Relaxed structures from a DFT study of a Ga vacancy near the interface of HfO2 on GaN(0001)

They can include metastable forms and reference structures, such as a clean host or a free molecule. Learned potentials proposed many of the starting structures, and made any amorphous part.

A periodic cell (Ga74H4Hf36N75O73, charge +1), relaxed in r2SCAN:
262
Lattice="11.4785 0 0 -0.4415 11.47 0 0.3635 -0.1144 23.3649" pbc="T T T"
N 6.719 0.41 0.101
N 8.964 2.583 0.056
N 5.8 3.34 0.061
N 2.563 3.95 0.078
N 10.996 4.714 0.132
N 4.913 6.363 0.085
N 1.859 7.013 0.118
N 10.269 7.872 0.086
N 1.011 10.246 0.105
N 0.569 1.567 0.178
N 8.04 5.628 0.227
N 7.012 8.631 0.193
N 4.173 9.322 0.238
N 9.336 10.914 0.322
N 3.688 0.964 0.391
Ga 4.366 4.541 0.637
Ga 7.573 3.781 0.734
Ga 0.581 8.418 0.682
Ga 8.831 9.067 0.711
Ga 8.493 0.833 0.77
Ga 10.743 2.9 0.796
Ga 1.277 5.253 0.77
Ga 9.863 6.105 0.8
Ga 5.852 10.066 0.833
Ga 2.808 10.577 0.765
Ga 5.409 1.619 0.896
Ga 2.247 2.183 0.875
Ga 6.657 6.843 0.897
Ga 3.577 7.57 0.885
Ga -0.332 11.365 0.982
N 4.406 4.542 2.605
N 8.473 0.756 2.747
N 7.608 3.829 2.705
N 1.369 5.302 2.734
N 0.546 8.385 2.687
N 8.897 9.122 2.719
N 2.262 2.232 2.823
N 10.681 2.995 2.776
N 9.819 6.106 2.752
N 6.697 6.838 2.802
N 3.622 7.568 2.848
N 5.839 9.965 2.792
N 2.744 10.649 2.76
N 5.394 1.571 2.863
N -0.373 11.396 2.881
Ga 5.806 3.413 3.296
Ga 4.934 6.242 3.347
Ga 6.721 0.263 3.417
Ga 3.607 0.966 3.395
Ga 8.901 2.534 3.383
Ga 2.69 4.038 3.359
Ga 11.103 4.794 3.395
Ga 8.074 5.596 3.402
Ga 1.819 7.084 3.408
Ga 10.259 7.894 3.37
Ga 7.141 8.642 3.382
Ga 4.071 9.385 3.419
Ga 0.991 10.126 3.417
Ga 9.308 10.9 3.405
Ga 0.494 1.73 3.451
N 5.855 4.048 5.165
N 5.392 5.652 5.172
N 2.625 4.024 5.339
N 1.637 7.045 5.309
N 10.236 7.912 5.347
N 4.091 9.569 5.309
N 6.725 0.234 5.369
N 3.554 0.995 5.358
N 0.456 1.736 5.398
N 8.857 2.536 5.358
N 11.093 4.786 5.364
N 8.179 5.634 5.354
N 7.118 8.586 5.351
N 0.937 10.159 5.376
N 9.298 10.917 5.366
Ga 8.468 0.748 6.029
Ga 2.209 2.244 6.003
Ga 10.637 3.033 6.033
Ga 7.644 3.908 5.983
Ga 1.348 5.327 6.028
Ga 9.873 6.134 6.02
Ga 6.778 6.789 5.999
Ga 0.525 8.389 6.037
Ga 8.886 9.137 6.024
Ga 5.809 9.841 6.013
Ga 2.688 10.601 6.014
Ga 11.069 11.415 6.003
Ga 5.275 1.183 6.068
Ga 4.232 4.54 6.14
N 5.365 1.483 7.918
N 2.25 2.264 7.941
N 7.57 3.801 7.926
N 6.668 6.851 7.947
N 11.519 -0.03 7.957
N 8.458 0.721 7.974
N 10.65 3.041 8.006
N 4.438 4.548 8
N 1.361 5.317 7.991
N 9.782 6.103 7.985
N 0.474 8.381 7.99
N 8.877 9.146 7.981
N 5.8 9.906 7.954
N 2.7 10.678 7.953
N 3.565 7.615 8.141
Ga 5.805 3.275 8.535
Ga 6.703 0.194 8.613
Ga 3.574 0.995 8.571
Ga 0.499 1.736 8.614
Ga 8.877 2.503 8.592
Ga 2.67 4.031 8.617
Ga 8.006 5.593 8.594
Ga 4.897 6.357 8.596
Ga 1.804 7.112 8.616
Ga 7.114 8.644 8.638
Ga 4.029 9.399 8.585
Ga 0.924 10.174 8.588
Ga 11.079 4.838 8.664
Ga 10.188 7.881 8.665
Ga 9.34 10.916 8.655
N 6.689 0.199 10.542
N 3.628 1.006 10.477
N 5.803 3.246 10.453
N 2.74 4.026 10.528
N 7.969 5.581 10.536
N 0.919 10.194 10.518
N 0.546 1.756 10.582
N 8.877 2.479 10.556
N 4.877 6.34 10.575
N 1.769 7.106 10.623
N 10.168 7.878 10.622
N 7.102 8.67 10.587
N 4.02 9.423 10.559
N 9.361 10.928 10.617
N 11.087 4.848 10.669
Ga 10.656 3.021 11.094
Ga 7.535 3.778 11.063
Ga 4.514 4.518 11.14
Ga 0.449 8.445 11.148
Ga 2.694 10.71 11.102
Ga 8.432 0.668 11.189
Ga 5.384 1.489 11.174
Ga 2.348 2.253 11.163
Ga 1.446 5.274 11.179
Ga 6.661 6.889 11.156
Ga 3.551 7.652 11.183
Ga 11.562 -0.028 11.281
Ga 9.688 6.115 11.317
Ga 5.76 9.934 11.28
Ga 8.86 9.154 11.363
O 10.585 2.801 12.941
O 7.504 3.67 12.923
H 8.824 9.245 12.91
O 2.486 11.037 12.875
O 5.36 1.284 12.971
O 2.497 2.384 13.042
O 4.812 4.22 12.956
O 2.067 5.264 12.974
O 6.409 6.905 12.991
O 0.61 8.635 13.017
O 0.316 0.09 13.146
O 8.296 0.616 13.103
O 9.223 6.225 13.084
O 3.384 7.872 13.075
O 5.623 9.929 13.132
Hf 8.805 2.474 13.923
Hf 1.539 7.055 13.9
Hf 0.687 1.941 14.011
Hf 6.463 5.109 14.095
Hf 3.909 0.836 14.177
Hf 5.131 8.046 14.185
Hf 3.366 4.356 14.364
Hf 1.222 10.204 14.355
O 4.711 6.039 14.615
Hf 6.874 11.095 14.644
O 11.439 5.991 14.683
Hf 9.433 6.195 15.023
O 6.811 9.016 14.973
O 8.926 4.116 15.066
O 1.871 0.812 15.169
O 1.488 3.421 15.215
O 3.081 10.455 15.171
O 10.453 1.857 15.383
O 2.422 5.928 15.442
O 5.558 0.403 15.549
O 7.744 1.706 15.527
O 3.978 2.545 15.463
O 1.456 8.286 15.491
O 7.433 6.342 15.577
O 6.03 4.107 15.778
O 11.32 10.167 15.814
O 8.546 10.735 15.867
O 4.296 8.391 16.116
O 9.693 7.95 16.235
Hf 0.7 4.962 16.335
Hf 10.704 0.184 16.685
Hf 6.003 2.236 16.707
Hf 7.831 8.854 16.651
Hf 9.368 3.15 16.921
O 9.99 5.263 16.858
Hf 4.195 10.405 16.857
Hf 2.517 2.222 17.05
Hf 2.983 7.154 17.008
O 6.242 10.191 17.126
Hf -0.009 8.602 17.195
O 4.657 5.876 17.304
O 2.424 4.361 17.383
Hf 6.688 5.477 17.414
O 0.713 6.605 17.533
O 0.84 1.205 17.552
O 7.535 3.461 17.591
O 11.397 3.61 17.617
O 3.554 0.528 17.702
O 6.9 7.521 17.906
O 2.056 8.924 17.866
O 9.799 1.441 18.056
O 4.433 2.85 18.101
O 10.643 10.219 18.21
O 6.112 0.936 18.355
O 8.206 9.6 18.661
Hf 3.837 4.754 18.79
O 8.431 5.812 18.81
O 4.435 9.848 18.847
Hf 10.41 5.633 18.862
O 3.089 6.753 19.075
O 10.403 7.67 19.122
Hf 11.529 2.261 19.191
O 5.88 4.87 19.239
Hf 6.386 10.593 19.16
O 2.162 2.671 19.319
Hf 4.309 1.169 19.622
O 10.065 3.723 19.626
Hf 7.939 7.611 19.694
Hf 2.856 8.965 19.714
Hf 9.64 10.503 19.962
O 11.394 0.586 20.334
O 2.342 10.762 20.335
O 8.351 0.189 20.441
O 6.451 8.939 20.43
O 5.7 0.076 20.75
O 5.541 2.529 20.684
O 1.38 5.125 20.664
O 1.346 7.914 20.829
O 3.914 4.725 20.95
O 9.039 8.77 21.011
Hf 6.168 4.431 21.136
O 10.089 5.904 21.068
O 3.999 7.959 21.133
O 6.911 6.48 21.161
O 11.173 9.883 21.247
O 11.691 2.874 21.281
O 7.937 3.432 21.26
Hf 10.841 7.854 21.29
O 2.97 1.497 21.37
Hf 2.156 3.357 21.404
Hf 2.637 6.456 21.381
Hf 7.073 1.357 21.504
Hf 1.442 -0.033 21.619
Hf 9.992 3.928 21.654
Hf 5.794 8.028 22.034
H 8.31 5.763 22.602
H 4.022 0.952 22.735
H 9.809 10.801 22.676

A periodic cell (Ga74H4Hf36N75O73, charge +1), relaxed in r2SCAN:
262
Lattice="11.4785 0 0 -0.4415 11.47 0 0.3635 -0.1144 23.3649" pbc="T T T"
N 6.749 0.376 0.071
N 8.986 2.561 0.068
N 5.804 3.315 0.102
N 2.611 3.928 0.121
N 11.018 4.688 0.141
N 4.935 6.328 0.12
N 1.875 6.986 0.133
N 10.286 7.837 0.086
N 1.028 10.211 0.099
N 0.596 1.539 0.178
N 7.031 8.584 0.222
N 4.196 9.29 0.234
N 8.04 5.603 0.284
N 9.362 10.881 0.325
N 3.701 0.914 0.363
Ga 4.414 4.526 0.737
Ga 0.592 8.39 0.69
Ga 8.853 9.033 0.717
Ga 8.515 0.802 0.767
Ga 10.769 2.87 0.805
Ga 7.58 3.741 0.763
Ga 1.302 5.222 0.786
Ga 9.878 6.076 0.815
Ga 5.878 10.039 0.832
Ga 2.823 10.537 0.766
Ga 5.421 1.563 0.875
Ga 2.282 2.144 0.879
Ga 3.599 7.537 0.898
Ga 6.644 6.814 0.974
Ga -0.303 11.333 0.987
N 8.508 0.711 2.742
N 7.625 3.76 2.736
N 1.4 5.268 2.742
N 0.558 8.35 2.694
N 8.938 9.087 2.72
N 5.412 1.473 2.805
N 2.31 2.19 2.821
N 10.723 2.956 2.78
N 4.489 4.547 2.767
N 9.834 6.062 2.771
N 3.623 7.558 2.84
N 5.864 9.925 2.784
N 2.761 10.605 2.759
N 6.687 6.805 2.896
N -0.329 11.36 2.885
Ga 6.755 0.214 3.428
Ga 3.645 0.908 3.415
Ga 8.949 2.48 3.398
Ga 5.85 3.27 3.361
Ga 2.722 3.997 3.374
Ga 11.135 4.754 3.406
Ga 8.081 5.529 3.393
Ga 1.834 7.057 3.409
Ga 10.283 7.85 3.387
Ga 7.184 8.634 3.386
Ga 4.096 9.357 3.415
Ga 1.022 10.082 3.443
Ga 9.353 10.867 3.408
Ga 0.543 1.693 3.457
Ga 4.909 6.306 3.57
N 5.886 3.186 5.31
N 2.715 3.976 5.334
N 8.135 5.51 5.338
N 1.699 7.015 5.306
N 7.219 8.636 5.342
N 4.135 9.502 5.308
N 6.767 0.176 5.375
N 3.634 0.913 5.376
N 0.531 1.697 5.4
N 8.954 2.469 5.365
N 11.15 4.752 5.377
N 10.281 7.845 5.37
N 0.997 10.103 5.409
N 9.383 10.889 5.367
N 5.061 6.211 5.554
Ga 4.502 4.382 5.883
Ga 6.867 6.842 5.896
Ga 8.516 0.688 6.019
Ga 5.416 1.413 5.966
Ga 2.295 2.191 5.987
Ga 10.706 2.986 6.034
Ga 7.631 3.745 5.969
Ga 1.445 5.295 6.022
Ga 9.872 6.057 6.012
Ga 8.968 9.128 6.03
Ga 5.846 9.851 6.011
Ga 2.766 10.566 6.046
Ga -0.337 11.383 6.015
Ga 0.588 8.329 6.071
Ga 4.983 6.282 7.704
N 4.494 4.436 7.832
N 5.41 1.431 7.907
N 2.3 2.202 7.928
N 7.613 3.762 7.919
N 6.801 6.865 7.864
N 8.497 0.682 7.975
N 10.701 3.009 8.011
N 1.425 5.309 7.996
N 9.823 6.068 7.978
N 0.61 8.301 8.045
N 8.963 9.127 7.987
N 5.822 9.853 7.966
N 2.787 10.54 8.005
N 11.141 11.4 7.973
Ga 3.647 0.936 8.54
Ga 5.835 3.228 8.491
Ga 2.745 3.997 8.525
Ga 8.032 5.558 8.55
Ga 6.718 0.177 8.598
Ga 0.552 1.708 8.616
Ga 8.913 2.473 8.581
Ga 7.18 8.64 8.604
Ga 0.979 10.129 8.619
Ga 11.121 4.811 8.653
Ga 10.249 7.838 8.67
Ga 9.39 10.903 8.666
Ga 1.881 7.016 8.812
Ga 4.144 9.337 8.779
N 3.931 7.252 8.934
N 4.596 6.64 10.322
N 5.764 3.323 10.409
N 6.677 0.25 10.544
N 3.616 1.052 10.456
N 8.861 2.503 10.549
N 2.696 4.073 10.459
N 7.883 5.622 10.493
N 0.906 10.205 10.55
N 0.545 1.774 10.587
N 10.126 7.881 10.63
N 7.081 8.748 10.552
N 9.359 10.948 10.63
N 11.046 4.867 10.671
N 4.003 9.521 10.69
N 1.689 7.143 10.764
Ga 7.502 3.805 11.031
Ga 4.448 4.627 10.975
Ga 6.548 6.977 10.977
Ga 5.363 1.556 11.146
Ga 2.347 2.302 11.139
Ga 10.641 3.032 11.085
Ga 2.66 10.797 11.122
Ga 8.423 0.693 11.187
Ga 1.399 5.276 11.209
Ga 0.371 8.484 11.207
Ga 11.553 -0.001 11.298
Ga 9.608 6.127 11.315
Ga 3.422 7.812 11.343
Ga 5.763 10.011 11.335
Ga 8.829 9.175 11.357
O 4.765 4.397 12.81
O 6.23 6.931 12.806
O 5.312 1.38 12.943
O 10.574 2.811 12.935
O 7.476 3.664 12.894
H 8.792 9.242 12.906
O 2.464 11.077 12.898
O 2.487 2.431 13.023
O 2.041 5.276 12.983
O 8.282 0.625 13.11
O 9.098 6.194 13.084
O 0.547 8.667 13.071
O 0.307 0.108 13.165
O 3.321 7.953 13.196
O 5.629 9.997 13.185
Hf 8.791 2.489 13.909
Hf 1.484 7.064 13.918
Hf 0.686 1.965 14.004
Hf 6.477 5.168 14.003
Hf 3.911 0.863 14.171
Hf 5.132 8.074 14.211
Hf 3.388 4.396 14.317
Hf 1.225 10.224 14.379
O 4.728 6.079 14.616
O 11.405 5.982 14.67
Hf 6.895 11.097 14.672
Hf 9.409 6.193 15.026
O 6.843 8.997 14.961
O 8.924 4.122 15.05
O 1.879 0.842 15.171
O 1.491 3.433 15.217
O 3.088 10.473 15.183
O 10.458 1.874 15.384
O 3.978 2.577 15.439
O 2.415 5.927 15.428
O 5.566 0.437 15.526
O 7.771 1.715 15.544
O 7.402 6.366 15.523
O 1.45 8.28 15.517
O 6.042 4.108 15.66
O -0.138 10.181 15.843
O 8.575 10.731 15.87
O 4.296 8.41 16.131
O 9.695 7.946 16.231
Hf 0.687 4.959 16.334
Hf 10.714 0.202 16.69
Hf 5.989 2.265 16.665
Hf 7.851 8.857 16.651
Hf 9.347 3.146 16.909
O 9.957 5.264 16.852
Hf 4.21 10.442 16.856
Hf 2.521 2.242 17.027
Hf 2.972 7.161 16.997
O 6.263 10.211 17.09
Hf -0.008 8.6 17.217
O 4.639 5.846 17.276
O 2.398 4.363 17.394
Hf 6.654 5.484 17.38
O 0.708 6.599 17.523
O 0.843 1.238 17.554
O 7.501 3.487 17.556
O 11.366 3.642 17.646
O 3.542 0.54 17.697
O 6.905 7.512 17.886
O 2.032 8.911 17.892
O 9.8 1.454 18.055
O 4.445 2.871 18.066
O 10.633 10.225 18.218
O 6.086 0.92 18.314
O 8.2 9.588 18.664
Hf 3.815 4.754 18.801
O 8.42 5.8 18.817
O 4.448 9.821 18.823
Hf 10.391 5.605 18.866
O 3.101 6.751 19.058
O 10.407 7.651 19.118
Hf 11.544 2.269 19.204
O 5.869 4.895 19.233
Hf 6.382 10.59 19.15
O 2.203 2.678 19.328
Hf 4.311 1.195 19.601
O 10.059 3.701 19.657
Hf 7.936 7.603 19.691
Hf 2.877 8.943 19.718
Hf 9.642 10.497 19.966
O 11.4 0.582 20.333
O 2.352 10.733 20.342
O 8.35 0.188 20.421
O 6.453 8.935 20.441
O 5.701 0.082 20.722
O 5.552 2.533 20.665
O 1.42 5.101 20.667
O 1.359 7.894 20.839
O 3.934 4.719 20.967
O 9.043 8.753 21.008
Hf 6.165 4.435 21.13
O 10.106 5.885 21.074
O 4.022 7.923 21.137
O 6.927 6.467 21.168
O 11.176 9.87 21.243
O 0.237 2.87 21.291
O 7.934 3.422 21.286
Hf 10.847 7.836 21.289
O 2.977 1.479 21.361
Hf 2.186 3.342 21.434
Hf 2.647 6.447 21.408
Hf 7.081 1.348 21.494
Hf 1.455 -0.054 21.619
Hf 10.004 3.91 21.677
Hf 5.82 8.004 22.049
H 4.025 0.895 22.708
H 8.289 5.742 22.663
H 9.843 10.759 22.68

A periodic cell (Ga74H4Hf36N75O73, charge +1), relaxed in r2SCAN:
262
Lattice="11.4785 0 0 -0.4415 11.47 0 0.3635 -0.1144 23.3649" pbc="T T T"
N 6.718 0.416 0.082
N 8.95 2.599 0.09
N 5.777 3.369 0.092
N 2.567 3.963 0.104
N 4.895 6.37 0.109
N 1.833 7.018 0.111
N 10.248 7.869 0.095
N 0.997 10.248 0.106
N 0.564 1.58 0.19
N 10.979 4.721 0.152
N 6.999 8.632 0.199
N 4.163 9.339 0.218
N 8.011 5.632 0.27
N 9.327 10.921 0.325
N 3.67 0.968 0.372
Ga 4.365 4.562 0.709
Ga 0.557 8.423 0.685
Ga 8.818 9.073 0.717
Ga 8.483 0.842 0.782
Ga 10.733 2.908 0.818
Ga 7.546 3.784 0.782
Ga 1.265 5.257 0.78
Ga 9.836 6.107 0.822
Ga 5.842 10.078 0.824
Ga 2.794 10.587 0.762
Ga 5.392 1.62 0.875
Ga 2.244 2.193 0.889
Ga 6.627 6.855 0.931
Ga 3.548 7.591 0.859
Ga -0.34 11.375 0.985
N 4.439 4.566 2.709
N 1.36 5.303 2.744
N 0.516 8.389 2.69
N 8.889 9.132 2.722
N 8.469 0.758 2.752
N 5.379 1.533 2.81
N 2.269 2.243 2.83
N 10.678 2.998 2.791
N 7.574 3.814 2.759
N 9.78 6.098 2.781
N 6.67 6.858 2.835
N 3.575 7.607 2.799
N 5.831 9.967 2.783
N 2.728 10.653 2.756
N -0.373 11.405 2.883
Ga 6.713 0.263 3.429
Ga 3.61 0.962 3.41
Ga 8.901 2.532 3.41
Ga 5.794 3.333 3.395
Ga 2.694 4.047 3.397
Ga 11.09 4.798 3.41
Ga 8.019 5.589 3.429
Ga 4.886 6.33 3.429
Ga 1.798 7.093 3.398
Ga 10.234 7.891 3.382
Ga 7.138 8.662 3.406
Ga 4.061 9.395 3.405
Ga 0.981 10.128 3.427
Ga 9.31 10.909 3.414
Ga 0.504 1.739 3.464
N 5.041 6.229 5.312
N 1.627 7.048 5.296
N 4.103 9.573 5.3
N 6.719 0.251 5.373
N 3.596 0.984 5.362
N 0.494 1.754 5.405
N 8.897 2.529 5.375
N 5.803 3.297 5.352
N 2.699 4.047 5.36
N 11.079 4.802 5.376
N 8.024 5.593 5.382
N 10.214 7.889 5.356
N 7.147 8.652 5.367
N 0.95 10.156 5.382
N 9.328 10.928 5.37
Ga 8.472 0.741 6.027
Ga 5.365 1.498 5.979
Ga 2.265 2.26 5.997
Ga 10.657 3.032 6.045
Ga 7.571 3.807 6.002
Ga 4.453 4.575 6.006
Ga 1.385 5.323 6.027
Ga 9.792 6.111 6.021
Ga 6.672 6.889 6.023
Ga 0.514 8.388 6.04
Ga 8.897 9.16 6.038
Ga 5.818 9.915 6.017
Ga 2.713 10.646 6.016
Ga 11.095 11.433 6.009
N 5.382 1.488 7.914
N 2.275 2.268 7.936
N 4.484 4.561 7.94
N 11.535 -0.02 7.961
N 8.47 0.723 7.976
N 10.669 3.042 8.014
N 7.584 3.797 7.95
N 1.375 5.323 7.984
N 9.779 6.102 7.981
N 6.683 6.876 7.974
N 0.478 8.384 7.988
N 8.891 9.157 7.99
N 5.811 9.915 7.957
N 2.71 10.68 7.953
N 3.576 7.627 8.182
Ga 3.616 1.002 8.55
Ga 5.806 3.268 8.541
Ga 6.695 0.218 8.598
Ga 0.529 1.747 8.613
Ga 8.891 2.503 8.596
Ga 2.725 4.045 8.564
Ga 8.005 5.592 8.591
Ga 4.914 6.344 8.583
Ga 1.803 7.113 8.613
Ga 4.047 9.419 8.59
Ga 0.937 10.18 8.584
Ga 11.091 4.841 8.653
Ga 10.19 7.88 8.662
Ga 7.126 8.662 8.651
Ga 9.354 10.928 8.658
N 6.699 0.204 10.54
N 3.64 1.01 10.47
N 5.811 3.252 10.464
N 2.759 4.035 10.496
N 7.977 5.584 10.538
N 0.929 10.196 10.514
N 0.561 1.762 10.584
N 8.889 2.481 10.563
N 4.885 6.346 10.572
N 1.777 7.111 10.616
N 10.176 7.879 10.619
N 7.114 8.679 10.6
N 4.031 9.429 10.564
N 9.374 10.933 10.62
N 11.097 4.853 10.662
Ga 2.366 2.265 11.145
Ga 10.668 3.026 11.09
Ga 7.544 3.782 11.061
Ga 4.523 4.522 11.134
Ga 0.456 8.449 11.141
Ga 2.701 10.722 11.095
Ga 8.439 0.669 11.185
Ga 5.393 1.492 11.171
Ga 1.46 5.271 11.157
Ga 6.671 6.894 11.154
Ga 3.559 7.656 11.179
Ga 11.574 -0.021 11.275
Ga 9.696 6.117 11.312
Ga 5.772 9.945 11.282
Ga 8.874 9.159 11.367
O 10.592 2.804 12.94
O 7.507 3.67 12.925
H 8.847 9.247 12.916
O 2.491 11.038 12.872
O 5.367 1.282 12.973
O 2.503 2.393 13.035
O 4.811 4.22 12.955
O 2.065 5.261 12.961
O 6.406 6.898 12.991
O 0.615 8.633 13.011
O 0.323 0.087 13.144
O 8.301 0.61 13.104
O 9.231 6.23 13.081
O 3.384 7.868 13.073
O 5.624 9.93 13.135
Hf 8.808 2.47 13.914
Hf 1.536 7.048 13.894
Hf 0.694 1.938 14
Hf 6.457 5.102 14.096
Hf 3.916 0.831 14.174
Hf 5.129 8.039 14.185
Hf 1.225 10.201 14.346
Hf 3.357 4.348 14.353
O 4.707 6.033 14.618
Hf 6.876 11.09 14.641
O 11.437 5.986 14.684
Hf 9.429 6.191 15.019
O 6.812 9.009 14.969
O 8.931 4.11 15.063
O 1.879 0.814 15.168
O 1.482 3.415 15.216
O 3.083 10.447 15.167
O 10.455 1.85 15.379
O 2.417 5.921 15.436
O 7.745 1.704 15.525
O 3.98 2.541 15.46
O 1.45 8.281 15.485
O 5.559 0.394 15.553
O 7.431 6.337 15.581
O 6.033 4.101 15.784
O 11.325 10.17 15.808
O 8.544 10.727 15.872
O 4.293 8.378 16.115
O 9.695 7.947 16.23
Hf 0.694 4.958 16.335
Hf 7.829 8.839 16.648
Hf 10.702 0.182 16.681
Hf 6.005 2.226 16.705
Hf 9.364 3.144 16.914
O 9.981 5.265 16.858
Hf 4.189 10.391 16.855
Hf 2.518 2.214 17.041
Hf 2.983 7.136 17.009
O 6.237 10.173 17.125
Hf -0.005 8.597 17.179
O 4.655 5.865 17.313
O 2.423 4.352 17.376
Hf 6.684 5.463 17.421
O 0.717 6.603 17.528
O 0.836 1.214 17.553
O 7.536 3.448 17.594
O 11.38 3.625 17.638
O 3.547 0.515 17.705
O 6.902 7.506 17.911
O 2.064 8.914 17.86
O 9.798 1.438 18.052
O 4.426 2.832 18.103
O 10.649 10.208 18.205
O 6.113 0.925 18.356
O 8.209 9.581 18.658
Hf 3.831 4.732 18.794
O 8.421 5.788 18.818
O 4.432 9.838 18.847
Hf 10.4 5.61 18.865
O 3.077 6.732 19.081
O 10.389 7.647 19.13
Hf 11.525 2.26 19.198
O 5.872 4.849 19.249
Hf 6.386 10.573 19.152
O 2.146 2.697 19.33
Hf 4.311 1.148 19.62
O 10.054 3.71 19.648
Hf 7.942 7.591 19.698
Hf 2.853 8.951 19.712
Hf 9.644 10.486 19.954
O 11.391 0.577 20.332
O 2.341 10.747 20.339
O 8.355 0.172 20.429
O 6.451 8.923 20.427
O 5.702 0.055 20.743
O 5.532 2.509 20.7
O 1.349 5.119 20.695
O 1.337 7.907 20.821
O 3.897 4.712 20.953
O 9.034 8.761 21.015
O 10.063 5.894 21.081
O 3.995 7.946 21.135
Hf 6.152 4.411 21.152
O 6.9 6.463 21.171
O 11.17 9.869 21.244
O 11.678 2.864 21.301
O 7.923 3.413 21.279
Hf 10.832 7.838 21.292
O 2.954 1.488 21.357
Hf 2.146 3.349 21.418
Hf 2.623 6.446 21.378
Hf 7.08 1.332 21.488
Hf 1.437 -0.045 21.615
Hf 9.98 3.922 21.67
Hf 5.792 8.017 22.03
H 8.274 5.752 22.642
H 3.986 0.956 22.717
H 9.794 10.81 22.678
